Computed values

According to r2SCAN on HSE06 geometries, a lattice vacancy (V_Si) in Si (charge -1, spin 1/2, about C2v symmetry, nucleus: Si with 4 Si at 2.36 to 2.37 Å, 6.12 Å from the atom with the most spin, mean of 2 alike) (remark: not the lowest state that a search found; the ground state is unsure) has an atomic spin population (Voronoi partitioning) of 0.014 electrons.
According to r2SCAN+rVV10, ferroelectric t-BaTiO3(001) (P4mm) between (001)-oriented platinum plates with no voltage across them (25 cation planes thick, ending in TiO2, fcc Pt strained to fit the film, abrupt single-domain model, planes counted from the interface that the polarization points away from) (remark: not checked against measurements) has a layer-resolved density of states at EF for cation layer 25 of 0.18 per eV per cation.
According to r2SCAN + T-matrix, substitutional Ti on the In site (Ti_In) in InP (q = +1) (remark: not checked against measurements; the defect's scattering is probably a little low; a weak resonance can come from the cell's size) has a resonance frequency for phonon scattering of 3.0 THz.
According to rev-vdW-DF2//r2SCAN+rVV10, the reaction [C4H10O3P]H* + MoOCl4 → [C4H10O3P]MoOCl3* + HCl at a full inhibitor layer of butylphosphonic acid (bound by BuPO3H2 → PC4H10O3* + ½ H2; 5.4 per nm²) on clean W(110) surface (lateral cell area: 1.48 nm²) (remark: not checked against measurements; from a constrained structure, not a true saddle; its electronic state is in doubt) has an apparent activation energy relative to the separated reactants of 1.40 eV.
At the harmonic transition-state theory on rev-vdW-DF2 level, the reaction Rh(EtCp)* → Rh(cyclo[C(CHCH3)CHCHCHCH])* + H* on Rh(211) (remark: this method missed its lab check on barriers) shows a log10 of the forward rate constant in s⁻¹ at 200 °C of 8.2, a log10 of the forward rate constant in s⁻¹ at 300 °C of 9.1, a log10 of the forward rate constant in s⁻¹ at 400 °C of 9.7 and a base-10 logarithm of the per-site reverse rate constant in s⁻¹ at 300 °C and unit coverages of 5.1.
At the DFT (PBEsol) level, a substitutional Be impurity (Be_Cu) in Cu (remark: this method missed its lab check) shows an elastic dipole P, with Pij = P δij (positive for expansion of the host) of -2.9 eV.
According to HISS, a Si vacancy near the interface of SiO2 on the polar faces of 4H-SiC (3.2 Å into the 4H-SiC from interface 1, the Si face, (0001), of 4H-SiC against SiO2, at a site bonded to 4 C) (remark: one site in one model; one charge is only metastable; the same calculation in HSE06 missed its lab check) has a trap energy ET − EV for the -3/-4 transition, with EV of 4H-SiC of 3.73 eV.
According to HISS, near-interfacial V_O in an amorphous SiO2/InGaZnO4 bilayer, both layers amorphous (6.4 Å into the amorphous InGaZnO4 from interface 1, total charge 0, reaction: the O vacancy + H2 → 2 H on its cations) (remark: one path at one site in one model; not checked against measurements) has an apparent reaction barrier measured from the isolated neutral site and gaseous H2 of 1.60 eV and a final-state energy, EFS, with the bare neutral site and H2 in the gas phase as the energy zero of 0.05 eV.
According to CCSD(T) with measured sublimation enthalpies, the reaction of MoI4 gas with 2 HCHO gas to form solid molybdenum, 2 CO(g) and 4 HI(g) has a ΔrH(298 K) of 0.01 eV.
According to DD-PBE0 on HSE06 geometries, substitutional Au on the Si site (Au_Si) in β-Si3N4 (P63/m) (charge 0, spin 1/2, about C1 symmetry, nucleus: N with 2 Si at 1.73 to 1.74 Å and 1 Au at 2.05 Å, 3.05 Å from the atom with the most spin) (remark: the ground state is unsure) has a ¹⁴N isotropic hyperfine coupling constant of 13.0 MHz, an axial part b of the ¹⁴N hyperfine interaction (A∥ = a_iso + 2b) of 6.79 MHz and an atomic spin population (Voronoi partitioning) of 0.106 electrons.
At the HSE06 ΔSCF on r2SCAN geometries level, substitutional C on the O site next to Na at an interstitial site (C_O–Na_i) in alpha-quartz SiO2 (charge -1, atom: C with 3 Si at 1.75 to 1.76 Å, part of the defect) (remark: such values missed their lab check) shows a C 1s core-level binding energy shift relative to substitutional C on the Si site in charge state 0 of -11.73 eV.
At the r2SCAN+rVV10 level, a free-standing (100) slab of polar orthorhombic (Pca21) HfO2 with 6 cation layers (top and bottom surfaces each with 1 adsorbed NH3 per 25 Å² cell, polar direction c) (remark: not checked against measurements; sensitive to the arrangement of H) shows a cation sublattice layer spacing L1–L2 (L1 at the face with the higher vacuum level E_vac) of 2.615 Å, a cation sublattice layer spacing L2–L3 (L1 at the face with the higher vacuum level E_vac) of 2.625 Å, a cation sublattice layer spacing L3–L4 (L1 at the face with the higher vacuum level E_vac) of 2.623 Å, a cation sublattice layer spacing L4–L5 (L1 at the face with the higher vacuum level E_vac) of 2.631 Å and a cation sublattice layer spacing L5–L6 (L1 at the face with the higher vacuum level E_vac) of 2.646 Å.